With DFT-r2SCAN, we obtain for ErLiSe2 [R-3m, rhombohedral] a magnetic moment per atom of 0.75 μ_B/atom.
With SCAN, we obtain for CrO [P42/mmc] (+0.8% biaxial strain in the (001) plane) a magnetic moment per atom of 0.00 μ_B/atom.